Formula & Space group & System & Theory & Result \\
\hline
monoclinic MnFe$_2$Ni$_3$ & P2/m & - & MEAM (force field) & volume 12 Å³ per atom \\
tetragonal silver monoiodide & P4/nmm & atomically thin sheet, 2 layers thick & r²SCAN+rVV10 & electron affinity 3.8 eV \\
C54 titanium disilicide & - & neutral Si vacancy, 36-atom supercell & PBE & density of states within about 0.4 eV of the Fermi level 0.455 states/eV per atom \\
NbSnS4 & C2/m & sheet, 1 layer & PBE+D3(BJ) & formation energy -0.7 eV per atom \\
chalcopyrite CGSe (110) surface & I$\bar{4}$2d & 3.9 Å slab & PET-OMAD-S (machine-learned potential) & surface energy 0.3 J/m² \\
orthorhombic TiCuAl$_2$ (100) surface & Pmn2$_1$ & 8.2 Å slab & PBE & work function 4.3 eV \\
orthorhombic MoCr$_2$Si$_6$ & C222 & vanadium incorporated on the Mo sublattice, 1 out of 4 & PBE & substitution energy -0.2 eV \\
monoclinic Sn$_2$InSbSe$_5$ & Cm & - & rSCAN & density of states within about 0.4 eV of the Fermi level 0.223 states/eV per atom \\
rhombohedral Sc$_3$InN$_4$ & R$\bar{3}$m & - & PET-MAD-S 1.6 (machine-learned potential) & volume 12 Å³ per atom \\
trigonal BaNa$_2$S$_2$ (11$\bar{2}$0) surface & P$\bar{3}$m1 & 9.1 Å slab & MACE-MPA-0 (machine-learned potential) & surface energy 0.5 J/m² \\
WMoO6 & Amm2 & sheet, 2 layers & rev-vdW-DF2 & mean distance to the nearest neighbour 1.810 Å; height between the outermost atoms 13.64 Å; mean spacing of the layers 7.256 Å \\
MgZnGeO4 & Imma & - & PBE & static dielectric constant 11 \\